Calculated properties

cubic ZnN2O6 (No. 205), -4.5% (110) biaxial strain, out-of-plane dimension fixed | DFT-PBEsol | average nearest-neighbor distance: 1.345 Å | distance from nitrogen to the closest atom in its first coordination shell: 1.252 Å | first-shell N bond distance (max.): 1.256 Å
NbSSe, nanosheet, both in-plane lattice constants changed by +0.5% | DFT-PBEsol | average nearest-neighbor distance: 2.502 Å | thickness d from the bottommost to the topmost atom: 3.209 Å | distance from niobium to the closest atom in its first coordination shell: 2.454 Å | first-shell Nb bond distance (max.): 2.599 Å
HfVN2 (P4/mmm), on the lattice of HfNbN2 | DFT-PBEsol | average nearest-neighbor distance: 2.217 Å | average V-site bond length (6 nearest neighbors): 2.218 Å
crednerite CuMnO2, +1.5% strain along [010], no Poisson relaxation | DFT-PBEsol | average nearest-neighbor distance: 1.853 Å | distance from oxygen to the closest atom in its first coordination shell: 1.824 Å | first-shell O bond distance (max.): 1.941 Å
As6SSe4Te4, nanosheet, in the Sb6SSe4Te4 lattice | DFT-r2SCAN | average nearest-neighbor distance: 2.507 Å | thickness d from the bottommost to the topmost atom: 6.702 Å | average As-site bond length (6 nearest neighbors): 2.926 Å
orthorhombic Co2Ni3Si10 (No. 71), strained +2.25% in shear between [100] and [001] | DFT-PBE | average nearest-neighbor distance: 2.319 Å | distance from nickel to the closest atom in its first coordination shell: 2.336 Å | first-shell Ni bond distance (max.): 2.355 Å
orthorhombic MnFePdNi5 (No. 38), -3.6% strain along [010], no Poisson relaxation | DFT-PBE | average nearest-neighbor distance: 2.464 Å | distance from iron to the closest atom in its first coordination shell: 2.433 Å | first-shell Fe bond distance (max.): 2.610 Å
hexagonal WVSe2Te2 (No. 187), in the WMoSe2Te2 lattice | rev-vdW-DF2 | average nearest-neighbor distance: 2.623 Å | average V-site bond length (6 nearest neighbors): 2.675 Å
tetragonal Ba2ZrTiO6 (No. 123), strained +2.25% in shear between [001] and [100] | DFT-PBEsol | average nearest-neighbor distance: 2.175 Å | distance from barium to the closest atom in its first coordination shell: 2.865 Å | first-shell Ba bond distance (max.): 2.918 Å
trigonal SnNbMoSe6 (No. 156), in the SnVMoSe6 lattice | rev-vdW-DF2 | average nearest-neighbor distance: 2.626 Å | average Nb-site bond length (6 nearest neighbors): 2.623 Å
orthorhombic TiS2 (No. 29), in the HfS2 lattice | DFT-r2SCAN | average nearest-neighbor distance: 2.393 Å | average Ti-site bond length (7 nearest neighbors): 2.604 Å
Ba3B2As4 (P212121), +2% biaxial strain in the (010) plane, other dimensions held | DFT-PBEsol | average nearest-neighbor distance: 2.313 Å | distance from arsenic to the closest atom in its first coordination shell: 1.864 Å | first-shell As bond distance (max.): 1.876 Å
rhombohedral PbSi4C5 (No. 160), in the GeSi4C5 lattice | DFT-PBE | average nearest-neighbor distance: 1.854 Å | average Pb-site bond length (4 nearest neighbors): 2.112 Å
hexagonal TaNb6C7 (No. 187), in the TaNb6N7 lattice | DFT-PBE | average nearest-neighbor distance: 2.235 Å | average C-site bond length (6 nearest neighbors): 2.236 Å
Ga2TeSe, nanosheet, both in-plane lattice constants changed by +1% | DFT-PBE | average nearest-neighbor distance: 2.547 Å | thickness d from the bottommost to the topmost atom: 4.886 Å | distance from gallium to the closest atom in its first coordination shell: 2.478 Å | first-shell Ga bond distance (max.): 2.671 Å
InGaSe2, sheet, on the lattice of InGaS2 | DFT-r2SCAN | average nearest-neighbor distance: 2.519 Å | thickness d from the bottommost to the topmost atom: 5.227 Å | average Se-site bond length (3 nearest neighbors): 2.519 Å